B2GP-PLYP-D3(BJ)//ωB97X-D3(BJ) run on gas-phase dissociation Ti(OMe)4(SMe2) → Ti(OMe)4 + Me2S (remark: not checked against measurements) finished: bond dissociation energy at 0 K = 0.39 eV
CCSD(T)//ωB97X-D3(BJ) run on gas-phase dissociation Mg(EtCp)(OH) → Mg(EtCp) + OH (remark: not checked against measurements) finished: bond dissociation energy at 0 K = 4.72 eV
CCSD(T)//ωB97X-D3(BJ) run on the gas-phase dissociation WOCl4(OH2) → WCl4(OH2) + O (remark: not checked against measurements; some of this molecule's thresholds have a large triples correction) finished: bond dissociation energy at 0 K = 6.10 eV
r2SCAN-D4//ωB97X-D3(BJ) run on gas-phase dissociation WHEt5 → WHEt4 + C2H5 (remark: not checked against measurements) finished: bond dissociation energy at 0 K = 1.39 eV
CCSD(T)//ωB97X-D3(BJ) run on gas-phase dissociation AlMe2(CH2SiMe3) → AlMe(CH2SiMe3) + CH3 (remark: not checked against measurements) finished: bond dissociation energy at 0 K = 3.53 eV
r2SCAN-D4//ωB97X-D3(BJ) run on gas-phase dissociation Ru(acac)2(cod) → Ru(acac)(cod) + acac, acac: acetylacetonato, cod: 1,5-cyclooctadiene (remark: not checked against measurements) finished: bond dissociation energy at 0 K = 2.98 eV
CCSD(T)//ωB97X-D3(BJ) run on GeCl3(O2CH) → GeCl2(O2CH) + Cl (gas phase) (remark: not checked against measurements) finished: bond dissociation energy at 0 K = 3.86 eV
CCSD(T)//ωB97X-D3(BJ) run on MoO2Cl2(OH2) → MoOCl2(OH2) + O (gas phase) (remark: not checked against measurements; some of this molecule's thresholds have a large triples correction) finished: bond dissociation energy at 0 K = 5.81 eV
CCSD(T)//ωB97X-D3(BJ) run on gas-phase dissociation MgH(NEt2) → Mg(NEt2) + H (remark: not checked against measurements) finished: bond dissociation energy at 0 K = 3.03 eV
PBE0-D3(BJ)//ωB97X-D3(BJ) run on Cr(C2H4)(CO)5(g) dissociating to Cr(C2H4)(CO)4(g) and CO(g) (remark: not checked against measurements) finished: bond dissociation energy at 0 K = 1.47 eV
PBE0-D3(BJ)//ωB97X-D3(BJ) run on gas-phase dissociation Mo(vtms)(CO)4 → Mo(CO)4 + SiMe3(vinyl), vtms: vinyltrimethylsilane (remark: not checked against measurements; a structure keeps a stray imaginary mode) finished: bond dissociation energy at 0 K = 1.61 eV
r2SCAN-D4//ωB97X-D3(BJ) run on gas-phase dissociation S(NMe2)2 → S(NMe2) + NMe2 (remark: not checked against measurements) finished: bond dissociation energy at 0 K = 1.78 eV